DFT results

r²SCAN+rVV10 shifted to the HSE06 gap run on In₂S₃ (Cc, monoclinic) finished: principal refractive index at 589 nm (axis close to the bc-plane normal) = 2.54, refractive index n_b at 589 nm = 2.56, n(589 nm) at 9° from c = 2.64 [measured: In2S3 (γ, P-3m1): refractive index 2.84 (300 K, Sb-doped)]